Calculations on AsAt3 (space group R-3) with vdW-DF2 yield a m<sub>e</sub>* of 0.41 m_0.
Calculations on tetragonal LaLiIn<sub>5</sub> (space group P4/mmm) with r²SCAN+SOC yield a D(E) averaged from about 0.2 eV below to about 0.2 eV above E<sub>F</sub> of 0.378 states/eV per atom.